formula & symmetry & case & method & result \\
\hline
Pd3ZnO6 & Cmmm & -1.5% uniaxial strain along [010] & mBJ & median optical transition energy 3.406 eV \\
MgTe & No. 136 & +1% uniaxial strain along [100], other dimensions held & PBEsol & median optical transition energy 4.883 eV; total energy per atom referenced to zero strain 0.339 meV per atom; stress along the uniaxial loading direction (positive for tension) 0.344 GPa \\
K5H4F & R-3m & - & r2SCAN & median optical transition energy 7.521 eV \\
Li$_{3}$AgLu$_{4}$Se$_{8}$ & No. 164 & - & PBEsol & median optical transition energy 4.558 eV; direction-averaged hole mass m$_{h}$ (harmonic mean) 0.308 m_0 \\
Mg$_{2}$Ta$_{2}$O$_{7}$ & No. 12 & -0.5% uniaxial strain along [100] & HSE06+BSE & median optical transition energy 9.000 eV \\
WSCl4 & P-1 & - & MS0 & median optical transition energy 4.922 eV \\
BaSr3O8 & Pmm2 & +1.12% shear strain between [001] and [100] & TASK & median optical transition energy 11.73 eV \\
LaYO$_{3}$ & No. 221 & - & PBEsol & median optical transition energy 5.784 eV \\
Pb2HfSnO6 & P4/mmm & - & G0W0+BSE & median optical transition energy 5.814 eV \\
Ga$_{2}$HfO$_{5}$ & No. 63 & - & revTPSS & median optical transition energy 9.462 eV \\
Ca$_{2}$AlTaO$_{6}$ & No. 225 & on the lattice of Sr2AlTaO6 & r2SCAN & median optical transition energy 8.413 eV \\
CaSnO3 & R-3 & +2.25% shear strain between [1-100] and [11-20] & r2SCAN & median optical transition energy 9.590 eV; total energy per atom referenced to zero strain 1.344 meV per atom; stress in shear 1.423 GPa \\
Mg$_{2}$AsN$_{3}$ & No. 36 & - & PBEsol & median optical transition energy 7.495 eV; direction-averaged hole mass m$_{h}$ (harmonic mean) 1.284 m_0 \\
antifluorite Mg2Ge & Fm-3m & - & PBEsol & median optical transition energy 2.730 eV \\
Ga$_{2}$Se$_{3}$ & No. 62 & - & rev-vdW-DF2 & median optical transition energy 4.464 eV \\
SrZrTeO$_{6}$ & No. 149 & at 9 GPa & r2SCAN & median optical transition energy 10.11 eV \\